Simulation summary

With r2SCAN, we obtain for Sc2Ni3IrSi4 in P-4m2 a field gradient Vzz (Sc) of 1.54 ×10²¹ V/m², a field gradient's asymmetry (Sc) of 0.09, a quadrupole coupling size (Sc) of 8.21 MHz and a highest NQR line (Sc) of 1.76 MHz.
With r2SCAN+U, we obtain for Mn2InO5 in Cmcm a largest spin moment within a sphere of 3.05 μB and a best other order less best altermagnet of -22 meV per magnetic atom.
Calculations on Pd14PtIn in Amm2 with r2SCAN yield an electrons per atom (filled shells, In 5p) of 2.0 and a band centre from the Fermi level (filled shells, In 5p) of -3.95 eV.
With r2SCAN, we obtain for Mn2Pd8Pt in C2/m a largest spin moment within a sphere of 4.14 μB.
Calculations on Cr2Pd9Sb in P4/mmm with r2SCAN yield a mean Bader charge (Cr) of 1.01 e, a mean Bader charge (Pd) of -0.30 e and a mean Bader charge (Sb) of 0.68 e.
Calculations on Mg2Co3P in R-3m with r2SCAN (remark: metallic, and in good metals electrons carry most of the heat) yield a bulk over shear modulus of 1.59, a longitudinal sound speed of 6.90 km/s, a transverse sound speed of 4.03 km/s, a mean sound speed of 4.47 km/s, a Debye temperature of 573 K and a minimum lattice thermal conductivity of 1.5 W/(m K).
Calculations on ZrPoO in P4/nmm with r2SCAN+rVV10 yield a distance to the next valence band of 0.00 eV.
With r2SCAN, we obtain for La3CuAl3Ge2 in P-62m a mean Bader basin volume (La) of 22.8 Å³, a mean Bader basin volume (Cu) of 21.0 Å³, a mean Bader basin volume (Al) of 18.9 Å³ and a mean Bader basin volume (Ge) of 28.8 Å³.
With r2SCAN+rVV10, we obtain for Sr6Ge2ON in Fm-3m a states at the Fermi level of 0.53 per eV per atom.
Calculations on CsNa2Sn2Cl7 in Imm2 with r2SCAN+rVV10 yield a mean Bader charge (Cs) of 0.90 e, a mean Bader charge (Na) of 0.88 e, a mean Bader charge (Sn) of 1.32 e and a mean Bader charge (Cl) of -0.76 e.
Calculations on CaAu8Al2 in C2/m with r2SCAN yield a states at the Fermi level per eV per atom of its element (Ca 3d) of 0.24, a states at the Fermi level per eV per atom of its element (Au 5d) of 0.066 and a states at the Fermi level per eV per atom of its element (Al 3p) of 0.35.
Calculations on Y2CrS4 in Pca2_1 with HSE06 yield a calculated least direct gap of 1.32 eV.
Calculations on CoPd3 in R-3m with r2SCAN yield a unscreened plasma energy of free electrons of 6.37 eV, a least unscreened plasma energy over polarisations of 5.10 eV, a lowest plasmon of 7.92 eV, a plasmonic quality −ε1/ε2 at 633 nm of 0.61, a sunlight absorbed by an opaque piece of 27 % and a daylight through a 10 nm film of 20 %.
Calculations on CaIn2Sn2 in Cmcm with r2SCAN yield an electrons per atom (filled shells, In 5s) of 1.3, a band centre from the Fermi level (filled shells, In 5s) of -4.90 eV, an electrons per atom (filled shells, In 5p) of 1.9, a band centre from the Fermi level (filled shells, In 5p) of -3.54 eV, an electrons per atom (filled shells, Sn 5s) of 1.7 and a band centre from the Fermi level (filled shells, Sn 5s) of -6.81 eV.
Calculations on YbPo in Fm-3m with r2SCAN+rVV10 yield an interband ε2 (3 eV) of 4.1 and an interband ε2 (5 eV) of 11.
Calculations on Mn4CoGaN2 in P-6m2 with r2SCAN yield a bulk modulus of 105 GPa.
With r2SCAN, we obtain for HfZrPd4Ga2 in P-6m2 a states at the Fermi level per eV per atom of its element (Hf 5d) of 0.90, a states at the Fermi level per eV per atom of its element (Zr 4d) of 1.07, a states at the Fermi level per eV per atom of its element (Pd 4d) of 0.17, a states at the Fermi level per eV per atom of its element (Ga 4s) of 0.027 and a states at the Fermi level per eV per atom of its element (Ga 4p) of 0.68.
With HSE06, we obtain for CaPdTe in P6_3/mmc a calculated least direct gap of 0.23 eV, a calculated band gap with spin-orbit coupling of 0.11 eV and a calculated least direct gap with spin-orbit coupling of 0.11 eV.
With r2SCAN, we obtain for Ba2AgIn3Ge4 in P-4m2 an interband ε2 (0.5 eV) of 41, an interband ε2 (0.75 eV) of 27, an interband ε2 (1 eV) of 15, an interband ε2 (1.25 eV) of 14, an interband ε2 (1.5 eV) of 20 and an interband ε2 (2 eV) of 23.
Calculations on AgPu4O12 in P-1 with r2SCAN+U yield a magnetisation of 0.46 T.
With r2SCAN, we obtain for V8W3Al in R3m a reflectance (450 nm) of 56 %, a reflectance (550 nm) of 60 %, a reflectance (633 nm) of 60 % and a reflectance (650 nm) of 60 %.
Calculations on Ca2IrPdAl4 in Amm2 with r2SCAN yield a unscreened plasma energy of free electrons of 4.41 eV, a least unscreened plasma energy over polarisations of 3.16 eV, a lowest plasmon of 14.29 eV, a plasmonic quality −ε1/ε2 at 633 nm of 0.69, a sunlight absorbed by an opaque piece of 39 % and a daylight through a 10 nm film of 43 %.
With r2SCAN, we obtain for CrNiRh2 in P4/mmm a colour CIELAB (L*) of 86, a colour CIELAB (a*) of 0.00, a colour CIELAB (b*) of -3 and a colour CIELAB (C*) of 3.
Calculations on MgHfIr4Zn2 in P4/mmm with r2SCAN yield a colour CIELAB (L*) of 78, a colour CIELAB (a*) of -9, a colour CIELAB (b*) of 4 and a colour CIELAB (C*) of 10.
With r2SCAN, we obtain for TaPd2Pt4 in C2/m an elastic constant (C46) of 5.5 GPa.
With r2SCAN+U, we obtain for Li4FeAsO6 in C2 a nearest neighbours (As–O) of 1.84 Å, a nearest neighbours (Fe–O) of 2.01 Å and a nearest neighbours (Li–O) of 2.02 Å.
With r2SCAN, we obtain for Ta2NbIr in Ama2 a unscreened plasma energy of free electrons of 3.89 eV, a lowest plasmon of 23.02 eV, a sunlight absorbed by an opaque piece of 36 %, a daylight through a 10 nm film of 11 %, a width of hyperbolic range of 0.00 eV and a mean interband ε2 from 800 to 2500 nm of 55.
With r2SCAN, we obtain for BaMg2Ga4 in Immm a shear modulus of 17.9 GPa, a Young's modulus of 47.4 GPa, a Poisson ratio of 0.33, a density of 4.61 g/cm³, a hydrostatic bulk modulus of 45.5 GPa and a universal anisotropy index of 5.1.
With r2SCAN, we obtain for Mg14MnCu in P-6m2 a mean Bader charge (Mg) of 0.60 e, a mean Bader charge (Mn) of -4.21 e and a mean Bader charge (Cu) of -2.62 e.
Calculations on K2Cu3(SeO3)4 in P-1 with r2SCAN+U yield an electrons per atom (filled shells, K 3p) of 6.0, a band centre from the valence band top (filled shells, K 3p) of -11.38 eV, an electrons per atom (filled shells, Cu 3d) of 9.2, a band centre from the valence band top (filled shells, Cu 3d) of -3.29 eV, an electrons per atom (filled shells, Se 4p) of 2.2 and a band centre from the valence band top (filled shells, Se 4p) of -4.91 eV.
With r2SCAN, we obtain for Y2Pt3Zn5 in Cmc2_1 a calculated band gap of 0.00 eV.
Calculations on Ba2AuBi2 in C2/m with r2SCAN+rVV10 yield a sunlight absorbed by an opaque piece of 58 %, a daylight through a 10 nm film of 29 %, a width of hyperbolic range of 0.00 eV and a mean interband ε2 from 800 to 2500 nm of 9.5.